With PBEsol, we obtain for Ga3As2Sb (Imm2) (under biaxial strain of +1.5% in the (001) plane, other dimensions fixed) (remark: doubtful) an E_strained − E_unstrained of 4.275 meV atom⁻¹.
Calculations on ScTaO4 (Cmc2_1) (ε_biax = +3% in the (001) plane) with SevenNet-l3i5 (machine-learned potential) yield an E_strained − E_unstrained of 21.56 meV atom⁻¹ and a mean in-plane stress σ∥ (positive = tensile) of 8.536 GPa.
With r2SCAN+rVV10, we obtain for hexagonal graphite (C) (+1.12% shear, axes [1-100] and [11-20]) an E_strained − E_unstrained of 1.563 meV atom⁻¹ and a shearing stress (τ) of 5.122 GPa.
Calculations on rock-salt LaP (Fm-3m) (ε_biax = +2.4% in the (001) plane) with r2SCAN yield an E_strained − E_unstrained of 16.97 meV atom⁻¹ and a mean in-plane stress σ∥ (positive = tensile) of 3.883 GPa.
Calculations on ordered In0.5Ga1.5O3 (Cm) (uniaxial [010] strain of +2.25%, laterally clamped) with PBE yield an E_strained − E_unstrained of 4.779 meV atom⁻¹ and a tension-positive uniaxial stress of 5.991 GPa.
With LDA, we obtain for an atomically thin sheet of CdCl2 (isotropic in-plane strain of +0.8%) an E_strained − E_unstrained of 0.199 meV atom⁻¹ and a mean in-plane 2D stress (positive = tensile) of 0.352 N/m.
Calculations on zinc-blende ZnS (ε_biax = +2.4% in the (001) plane) with PET-OMAD-S (machine-learned potential) yield an E_strained − E_unstrained of 5.955 meV atom⁻¹ and a mean in-plane stress σ∥ (positive = tensile) of 2.044 GPa.
With SevenNet-l3i5 (machine-learned potential), we obtain for KTaO3 (Pm-3m) (ε_biax = -1% in the (001) plane) an E_strained − E_unstrained of 3.844 meV atom⁻¹ and a mean in-plane stress σ∥ (positive = tensile) of -4.804 GPa.
Calculations on Mg3Pd3As4 (P-43m) (+1.6% uniaxial strain along [111], other dimensions held) with MACE-MPA-0 (machine-learned potential) yield an E_strained − E_unstrained of 0.812 meV atom⁻¹ and a tension-positive uniaxial stress of 0.746 GPa.
With MACE-MPA-0 (machine-learned potential), we obtain for c-BN (ε_biax = -1% in the (001) plane) an E_strained − E_unstrained of 2.809 meV atom⁻¹ and a mean in-plane stress σ∥ (positive = tensile) of -7.460 GPa.
Calculations on Ca2Au2Pb (P4/mbm) (+2% uniaxial strain along [110], other dimensions held) with PBE (remark: doubtful) yield an E_strained − E_unstrained of 2.950 meV atom⁻¹.
With PBEsol, we obtain for alpha-Ga (under biaxial strain of +1% in the (100) plane, other dimensions fixed) (remark: doubtful: the k-mesh, or the interpolation on it, may be too coarse) an E_strained − E_unstrained of 1.697 meV atom⁻¹ and a mean in-plane stress σ∥ (positive = tensile) of 1.362 GPa.